Simulation summary

3C-SiC (F-43m) at a substitutional Zn doping level of 7.6×10²⁰/cm³ (1.56% of Si sites), periodically repeated neutral dopants, lattice constants fixed at the undoped r2SCAN values, no SOC / r²SCAN (remark: not checked against measurements; the valence band edge is ill-defined) / calculated mean energy of the majority-spin impurity band in the gap (above the valence band edge): 0.06 eV / calculated bottom of the majority-spin impurity band in the gap (above the valence band edge): -0.01 eV / calculated top of the majority-spin impurity band in the gap (above the valence band edge): 0.14 eV / filling of the majority-spin impurity band in the gap: 100 % / share on Zn of the majority-spin impurity band in the gap: 9 % / share on Zn's neighbors of the majority-spin impurity band in the gap: 25 %
gaseous SnMe2(iPr), name: isopropyldimethyltin / G0W0@ωB97X-D3(BJ)//ωB97X-D3(BJ) (remark: not checked against measurements) / binding energy of occupied level 7 (counted from the highest, with levels of like energy grouped): 12.1 eV / binding energy of occupied level 8 (counted from the highest, with levels of like energy grouped): 13.6 eV / binding energy of occupied level 9 (counted from the highest, with levels of like energy grouped): 13.9 eV / binding energy of occupied level 10 (counted from the highest, with levels of like energy grouped): 14.1 eV / binding energy of occupied level 11 (counted from the highest, with levels of like energy grouped): 14.1 eV / binding energy of occupied level 12 (counted from the highest, with levels of like energy grouped): 15.2 eV
a-GaZnO (Ga:Zn = 2:1), O atom (bonded to 2 Ga and 1 Zn; 2.98 Å from the defect) at an O vacancy (charge +2; the missing O was bonded to 2 Ga and 1 Zn; nearest metals Zn at 1.9 Å, Ga at 1.9 Å, Ga at 3.0 Å, Zn at 3.3 Å and Ga at 3.5 Å) / LAK on r²SCAN geometries (remark: such values missed their lab check; a learned potential made the glass) / quadrupole coupling C_Q of ¹⁷O: 3.06 MHz
AlAs (F-43m) with Si on 6.25% of the As sites (1.4×10²¹ cm⁻³), periodic array of neutral dopants, at the undoped r2SCAN lattice, no spin-orbit coupling / r²SCAN (remark: not checked against measurements; the mass is rough, as the band is strongly mixed) / band velocity relative to the undoped band's (corrected for the array's band folding, at the Fermi surface): 1.03
amorphous In-Ga-Zn oxide (In:Ga:Zn = 5:1:6), O atom (bonded to 3 In and 1 Zn; 3.88 Å from the defect) at interstitial H (charge +1; as a hydroxyl; nearest metals Zn at 2.4 Å, In at 2.5 Å, In at 2.6 Å, In at 2.7 Å and In at 3.0 Å) / HSE06 on r²SCAN geometries (remark: such values missed their lab check; a learned potential made the glass; the structure isn't a minimum in HSE06) / quadrupole coupling C_Q of ¹⁷O: -2.22 MHz
a-InGaZnO (In:Ga:Zn = 3:1:1), O atom (bonded to 2 In and 2 Zn; to 2 In and 1 Zn without the defect; 2.55 Å from the defect) at an O vacancy with one H 3.9 Å away (charge +1; as H on metal; the missing O was bonded to 1 In and 3 Zn; the metals nearest to the vacant site are Zn at 2.0 Å, Zn at 2.1 Å, Zn at 2.4 Å, In at 2.5 Å and In at 3.0 Å) / LAK on r²SCAN geometries (remark: such values missed their lab check; a learned potential made the glass; the sign means little, as η is near 1) / quadrupole coupling C_Q of ¹⁷O: 3.81 MHz
polar orthorhombic (Pca21) Hf0.5Zr0.5O2 with S on 6.25% of the anion sites, stress-free, one quasi-random Hf16Zr16O60S4 cell, uniform polarization reversal with the polar and spacer layers swapping roles / r²SCAN (remark: not checked against measurements) / switching barrier: 101.1 meV per formula unit / energy of the reversed state relative to the start, with the dopants left in place: 76.7 meV per formula unit / spontaneous polarization (half the charge switched along c): 57.6 μC/cm²
additional C atom in a-Ti$_{47}$N$_{33}$O$_{20}$, single supercell, highest saddle of the minimax percolating path, d(N) = 1.38 Å, d(Ti) = 1.97, 1.98, 2.02 Å, ZPE-uncorrected / RPBE on rescaled r²SCAN geometries (remark: not checked against measurements; a most stable site has a host atom moved to another place, and a lower one may have been missed; an unconverged hop may be higher; for H in metallic glasses such barriers are mostly above the measured ones; a learned potential made the glass) / activation energy of diffusion: 3.84 eV
bare, unpassivated amorphous Al$_2$O$_3$, O atom (bonded to H and C; donating an H bond to O) of intact adsorbed acetic acid, adsorbed at an areal density of 0.90/nm² / r²SCAN+rVV10 (remark: one small patch, and a learned potential made the glass; at best metastable, as a reacted form is lower) / bond length O-H: 1.05 Å / bond length O-C: 1.29 Å / hydrogen-bond length from H to its acceptor (donated to O): 1.48 Å / height above the adsorbate-free surface's top heavy atom: 1.5 Å
orthorhombic Mo$_2$C (Pbcn, #60), vacancy-mediated antimony diffusion, Mo-site substitution plus Mo vacancy, a < c < b cell convention / optB86b-vdW on r²SCAN geometries (remark: the same calculation in r2SCAN missed its lab check) / activation energy of diffusion at a fixed vacancy concentration: 2.04 eV
Si, Au$_{\mathrm{Si}}$–Bi$_{\mathrm{Si}}$ center, total spin moment of 0 μB in the 0 charge state and 1 μB in the -1 charge state / HISS (remark: the spin is unsure; such values missed their lab check) / relaxation energy (charge 0, from the geometry of charge -1): 0.13 eV / Huang Rhys factor (charge 0, from the geometry of charge -1): 9.0 / effective phonon energy (charge 0, along the 0/-1 configuration coordinate): 15 meV / relaxation energy (charge -1, from the geometry of charge 0): 0.13 eV / Huang Rhys factor (charge -1, from the geometry of charge 0): 9.2 / effective phonon energy (charge -1, along the 0/-1 configuration coordinate): 14 meV
antipolar Pbca-HfO$_2$ with 12.5% of the host cations replaced by gadolinium and 3.12% of the oxygen sites left vacant to compensate, Hf$_{28}$Gd$_4$O$_{62}$ SQS supercell, one configuration, matched to the polar phase's (001) plane at -2% biaxial strain, own lowest-energy orientation / r²SCAN (remark: not checked against measurements) / energy relative to the polar Pca21 film: -31.4 meV per formula unit